Calculated properties

Crystal	Space group	Method	Result
tetragonal In₂SnGeBr₆	P4mm	r2SCAN+rVV10	main component Vzz of the EFG tensor at Ge -6.62 ×10²¹ V/m²; EFG asymmetry parameter η at the Ge site 0.00; modulus of the germanium nuclear quadrupole coupling e²Qq/h 31.4 MHz; highest-frequency Ge NQR line 5.23 MHz
L12 ThIn₃	-	r2SCAN	stiffness coefficient c11 108 GPa; stiffness coefficient c12 53.6 GPa; stiffness coefficient c44 41.6 GPa